r²SCAN predicts that monoclinic neodymium orthoantimonate [No. 14] (remark: without LO-TO splitting) has a maximum zone-center phonon frequency (no LO-TO splitting) of 759 cm^-1.
r²SCAN+rVV10 predicts that rhombohedral ordered Ba0.5Sr0.5Te [No. 166] (remark: without LO-TO splitting) has a maximum zone-center phonon frequency (no LO-TO splitting) of 136 cm^-1.
r²SCAN+rVV10 gives monoclinic MoRb2O2S2 [No. 15] (remark: without LO-TO splitting) a maximum zone-center phonon frequency (no LO-TO splitting) of 887 cm^-1.
r²SCAN+U predicts that tetragonal Fe2ZnF6 [No. 136] (remark: without LO-TO splitting) has a maximum zone-center phonon frequency (no LO-TO splitting) of 510 cm^-1.
r²SCAN predicts that NiPtSi2 [P21/m] (remark: without LO-TO splitting) has a maximum zone-center phonon frequency (no LO-TO splitting) of 412 cm^-1.
r²SCAN predicts that fluoro-tremolite Mg5Ca2Si8O22F2 (remark: without LO-TO splitting) has a maximum zone-center phonon frequency (no LO-TO splitting) of 1139 cm^-1.
r²SCAN predicts that tetragonal CuSr2O2F2 [No. 139] (remark: without LO-TO splitting) has a maximum zone-center phonon frequency (no LO-TO splitting) of 473 cm^-1.
r²SCAN gives AgTaF6 [P-31c] (remark: without LO-TO splitting) a maximum zone-center phonon frequency (no LO-TO splitting) of 686 cm^-1.